Simulation summary

We ran r2SCAN+rVV10 on YMoSbO7 (No. 15) and found that its calculated bandgap is 2.89 eV.

When BaPbSn (No. 11) is calculated with r2SCAN+rVV10, the formation energy from the elements is -0.68 eV/atom.

When NbPt3 (No. 139) is calculated with r2SCAN, the magnetic moment is 0.00 Bohr magnetons per atom.

When ScTi7Fe8 (Pm-3m) is calculated with r2SCAN, the modulus of rigidity is 109 GPa and the Young modulus is 276 GPa.

We ran r2SCAN+rVV10 on a (0001) slab of CsZr3F13 (No. 166) and found that its IP is 8.75 eV.

We ran r2SCAN+rVV10 on LaInSe3 (No. 62) and found that its formation energy from the elements is -1.51 eV/atom.

When BaGe2O4 (No. 62) is calculated with r2SCAN, the magnetic moment is 0.00 Bohr magnetons per atom.

When Hg2Te (No. 156) is calculated with r2SCAN+rVV10, the formation energy from the elements is -0.10 eV/atom.

When VCoAs (No. 216) is calculated with r2SCAN, the density is 7.35 g cm⁻³, the cohesive energy Ec is 4.46 eV/atom and the density of states at the Fermi level is 0.798 per eV per atom.

When MnTiN (No. 129) (double counting: following, bands: r2scan, kelvin: 600) is calculated with r2SCAN+DMFT at 600 K, paramagnetic, the charge gap of the paramagnetic DMFT solution is 0.0 eV, the largest PM-state long-lived site magnetic moment along one axis calculated with DMFT is 0.80 Bohr magnetons and the largest instantaneous local magnetic moment along one axis from DMFT is 2.21 Bohr magnetons.

We ran r2SCAN+U+rVV10 on FeZrF7 (No. 86) and found that its calculated Eg^dir is 3.85 eV.

When ThScAu2InSn (No. 115) is calculated with r2SCAN, the magnetic moment is 0.00 Bohr magnetons per atom.

When Th4FeCoC4H2 (No. 47) is calculated with r2SCAN, the highest magnetic moment on any atom is 2.25 Bohr magnetons, the saturation magnetisation μ_0M_s is 0.00 T, the magnitude of the spin polarization at the Fermi level is 0.00 % and the ferromagnetic stabilization energy relative to the lowest competing magnetic order is -47 meV per magnetic atom.

When Ni2Pd3 (No. 139) is calculated with r2SCAN, the density is 10.93 g cm⁻³, the energy above the lowest-energy combination of other phases is 22 meV/atom, the cohesive energy Ec is 4.32 eV/atom and the density of states at the Fermi level is 0.83 per eV per atom.

When SnMo2Se5 (No. 11) is calculated with r2SCAN+rVV10, the magnetic moment is 0.00 Bohr magnetons per atom.

We ran HSE06 on LiZn2InTe4 (I-42m) and found that its volume is 30.8 Å³ per atom.

We ran r2SCAN+rVV10 on TiAgAu2P5 (No. 12) and found that its formation energy from the elements is -0.30 eV/atom.

When B13O6S9 (No. 143) is calculated with HSE06, the calculated bandgap is 4.01 eV.

We ran r2SCAN on Zn3InSi (No. 107) and found that its volume is 17.6 Å³ per atom.

We ran r2SCAN on Ag2PtZrO5 (No. 62) and found that its volume is 13.0 Å³ per atom.

When FeVSiO5 (C2/c) is calculated with r2SCAN+U, the modulus of rigidity is 81 GPa and the Young modulus is 215 GPa.

We ran r2SCAN+U on Sc2GaTiO5 (Pm) and found that its volume is 13.1 Å³ per atom.

When Pd2CoIn (I4/mmm) is calculated with PBEsol, the highest magnetic moment on any atom is 1.81 Bohr magnetons, the saturation magnetisation μ_0M_s is 0.00 T, the magnitude of the spin polarization at the Fermi level is 0.00 % and the ferromagnetic stabilization energy relative to the lowest competing magnetic order is -8 meV per magnetic atom.

We ran LDA on the (110) surface of Ti2RuCu2 (I4/mmm) and found that its vacuum work function is 4.84 eV.